Computed values

Crystal, Space group, Method, Remark, Result
Hf1 Se4 Ta1, C2/m, "r2SCAN, intrinsic part, bands filled at 300 K", -, collinear spin Hall conductivity from r2SCAN with spins parallel to the spin current 76 ħ/e S/cm; spin-Hall conductivity (SHC) at the r²SCAN level -38 ħ/e S/cm
Sc6MgIr5, Immm, "r2SCAN, intrinsic part, bands filled at 300 K", -, collinear spin Hall conductivity from r2SCAN with spins parallel to the spin current 84 ħ/e S/cm; spin-Hall conductivity (SHC) at the r²SCAN level 69 ħ/e S/cm
Sb1 Se3 Te1, P2₁/m, "r2SCAN, intrinsic part, bands filled at 300 K", -, collinear spin Hall conductivity from r2SCAN with spins parallel to the spin current 130 ħ/e S/cm; spin-Hall conductivity (SHC) at the r²SCAN level 1 ħ/e S/cm
Bi2 Zn1 Zr6, P6̄2m, "r2SCAN, intrinsic part, bands filled at 300 K", -, collinear spin Hall conductivity from r2SCAN with spins parallel to the spin current 17 ħ/e S/cm; spin-Hall conductivity (SHC) at the r²SCAN level -53 ħ/e S/cm
Cu1 Ir4, I4/m, "r2SCAN, intrinsic part, bands filled at 300 K", -, collinear spin Hall conductivity from r2SCAN with spins parallel to the spin current 243 ħ/e S/cm; spin-Hall conductivity (SHC) at the r²SCAN level 322 ħ/e S/cm
ReRu, P-6m2, "r2SCAN, intrinsic part, bands filled at 300 K", -, collinear spin Hall conductivity from r2SCAN with spins parallel to the spin current 230 ħ/e S/cm; spin-Hall conductivity (SHC) at the r²SCAN level -410 ħ/e S/cm
Ba3 Pd4 Tl7, C2/m, "r2SCAN, intrinsic part, bands filled at 300 K", -, collinear spin Hall conductivity from r2SCAN with spins parallel to the spin current 159 ħ/e S/cm; spin-Hall conductivity (SHC) at the r²SCAN level 399 ħ/e S/cm
Bi4 Hf1, P4/mcc, "r2SCAN, intrinsic part, bands filled at 300 K", -, collinear spin Hall conductivity from r2SCAN with spins parallel to the spin current 164 ħ/e S/cm; spin-Hall conductivity (SHC) at the r²SCAN level 29 ħ/e S/cm
Sc2Ir6B, Fm-3m, "r2SCAN, intrinsic part, bands filled at 300 K", -, collinear spin Hall conductivity from r2SCAN with spins parallel to the spin current 0 ħ/e S/cm; spin-Hall conductivity (SHC) at the r²SCAN level -54 ħ/e S/cm
D019 MoRh3, P63/mmc, "r2SCAN, intrinsic part, bands filled at 300 K", -, collinear spin Hall conductivity from r2SCAN with spins parallel to the spin current 158 ħ/e S/cm; spin-Hall conductivity (SHC) at the r²SCAN level 164 ħ/e S/cm
Cu1 Ga1 Hf1, P6₃/mmc, "r2SCAN, intrinsic part, bands filled at 300 K", two meshes differ by 9, collinear spin Hall conductivity from r2SCAN with spins parallel to the spin current 13 ħ/e S/cm
Ir3 Si1 Y2, R3̄m, "r2SCAN, intrinsic part, bands filled at 300 K", -, collinear spin Hall conductivity from r2SCAN with spins parallel to the spin current 259 ħ/e S/cm; spin-Hall conductivity (SHC) at the r²SCAN level 362 ħ/e S/cm
Hf3 In1 N1, Cmcm, "r2SCAN, intrinsic part, bands filled at 300 K", -, collinear spin Hall conductivity from r2SCAN with spins parallel to the spin current 97 ħ/e S/cm; spin-Hall conductivity (SHC) at the r²SCAN level -302 ħ/e S/cm
Ta₂GaC MAX phase, -, "r2SCAN, intrinsic part, bands filled at 300 K", -, collinear spin Hall conductivity from r2SCAN with spins parallel to the spin current 63 ħ/e S/cm; spin-Hall conductivity (SHC) at the r²SCAN level -290 ħ/e S/cm
Li3 Zn1, Fm3̄m, "r2SCAN, intrinsic part, bands filled at 300 K", -, collinear spin Hall conductivity from r2SCAN with spins parallel to the spin current 0 ħ/e S/cm; spin-Hall conductivity (SHC) at the r²SCAN level 9 ħ/e S/cm
Al1 Cr3 Ta2, R3̄m, "r2SCAN, intrinsic part, bands filled at 300 K", -, collinear spin Hall conductivity from r2SCAN with spins parallel to the spin current 70 ħ/e S/cm; spin-Hall conductivity (SHC) at the r²SCAN level -394 ħ/e S/cm
Ag2 Pt1, P3̄m1, "r2SCAN, intrinsic part, bands filled at 300 K", -, collinear spin Hall conductivity from r2SCAN with spins parallel to the spin current 209 ħ/e S/cm; spin-Hall conductivity (SHC) at the r²SCAN level 559 ħ/e S/cm
Hf4Se, P2/c, "r2SCAN, intrinsic part, bands filled at 300 K", -, collinear spin Hall conductivity from r2SCAN with spins parallel to the spin current 101 ħ/e S/cm; spin-Hall conductivity (SHC) at the r²SCAN level -117 ħ/e S/cm
Ba3RuO7, P4/mbm, "r2SCAN, intrinsic part, bands filled at 300 K", -, collinear spin Hall conductivity from r2SCAN with spins parallel to the spin current 4 ħ/e S/cm; spin-Hall conductivity (SHC) at the r²SCAN level -1 ħ/e S/cm
Hf4 O1, Cmce, "r2SCAN, intrinsic part, bands filled at 300 K", -, collinear spin Hall conductivity from r2SCAN with spins parallel to the spin current 214 ħ/e S/cm; spin-Hall conductivity (SHC) at the r²SCAN level -140 ħ/e S/cm